compound  system  method  remark  result
amorphous InGaZnO4 of low density (5.53 g/cm³)  O atom (bonded to 2 In and 2 Zn; 3.05 Å from the defect) at an O vacancy (charge 0; the missing O was bonded to 2 In and 1 Ga; nearest metals In at 1.5 Å, Ga at 1.7 Å, In at 2.5 Å, Zn at 3.2 Å and In at 3.5 Å)  LAK on r²SCAN geometries  such values missed their lab check; a learned potential made the glass  nuclear quadrupole coupling constant C_Q of ¹⁷O 2.57 MHz
a-InGaZnO (In:Ga:Zn = 1:3:2)  O atom (bonded to 1 In and 2 Zn; 2.52 Å from the defect) at interstitial H (charge -1; as H on metal; nearest metals Ga at 1.5 Å, Zn at 2.5 Å, In at 2.5 Å, Ga at 3.0 Å and Zn at 3.4 Å)  DFT (r2SCAN)  such values missed their lab check; a learned potential made the glass; usually not the lowest form at this charge  nuclear quadrupole coupling constant C_Q of ¹⁷O 5.25 MHz; asymmetry parameter η of the electric field gradient tensor 0.23
a-InGaZnO (In:Ga:Zn = 4:2:3)  O atom (bonded to 3 In and 1 Ga; 2.78 Å from the defect) at interstitial H (charge -1; as a hydroxyl; nearest metals Zn at 2.4 Å, Ga at 2.5 Å, Zn at 3.0 Å, In at 3.2 Å and Ga at 3.3 Å)  HSE06 on r²SCAN geometries  such values missed their lab check; a learned potential made the glass; it may ionize in a larger cell; metals trap two of the electrons, and in HSE06 such forms are almost never as stable as charge +1; includes a lasting rearrangement of the glass  nuclear quadrupole coupling constant C_Q of ¹⁷O -2.94 MHz
a-InGaZnO (In:Ga:Zn = 3:1:1)  O atom (bonded to 3 In; 2.95 Å from the defect) at interstitial H (charge -1; as H on metal; nearest metals In at 1.7 Å, In at 2.1 Å, In at 3.1 Å, In at 3.5 Å and Ga at 4.0 Å)  LAK on r²SCAN geometries  such values missed their lab check; a learned potential made the glass; usually not the lowest form at this charge; includes a lasting rearrangement of the glass; the sign means little, as η is near 1  nuclear quadrupole coupling constant C_Q of ¹⁷O -4.24 MHz
indium gallium oxide (amorphous, 1 In per 2 Ga)  O atom (bonded to 1 In and 2 Ga at 1.81 to 2.13 Å) (the lower in coupling of 2 such), defect-free, quenched sample 1  HSE06 on r²SCAN geometries  such values missed their lab check; a learned potential made the glass  nuclear quadrupole coupling constant C_Q of ¹⁷O 4.72 MHz
amorphous In-Ga-Zn oxide (In:Ga:Zn = 1:2:1)  O atom (bonded to 2 In, 1 Ga and 1 Zn at 1.96 to 2.16 Å), defect-free, quenched sample 2  r²SCAN with semicore states  such values missed their lab check; a learned potential made the glass  nuclear quadrupole coupling constant C_Q of ¹⁷O 1.73 MHz
indium zinc oxide (amorphous, 1 In per 2 Zn)  O atom (bonded to 4 In; 2.68 Å from the defect) at an O vacancy holding one H (charge -1; as H on metal; the missing O was bonded to 1 In and 2 Zn; nearest metals Zn at 1.8 Å, Zn at 2.0 Å, In at 2.2 Å, In at 3.2 Å and Zn at 3.3 Å)  DFT (r2SCAN)  such values missed their lab check; a learned potential made the glass; it may ionize in a larger cell; metals trap two of the electrons, and in HSE06 such forms are almost never as stable as charge +1; the sign means little, as η is near 1  nuclear quadrupole coupling constant C_Q of ¹⁷O 2.38 MHz; asymmetry parameter η of the electric field gradient tensor 0.91
amorphous In-Ga-Zn oxide (In:Ga:Zn = 2:1:1)  O atom (bonded to 2 In, 1 Ga and 1 Zn at 1.82 to 2.44 Å), defect-free, quenched sample 2  LAK on r²SCAN geometries  such values missed their lab check; a learned potential made the glass  nuclear quadrupole coupling constant C_Q of ¹⁷O 4.53 MHz